Computed values

A (11-20)-oriented surface of TiWC (P3m1) (slab thickness = 7.5 Å) was studied in LDA, where its electron work function equals 3.44 eV.

A (11-20)-oriented surface of ordered Cd0.2Zn0.8Se (R3m) (slab thickness = 6.2 Å) was studied in PBE, where its surface energy per unit area equals 0.31 J m-2.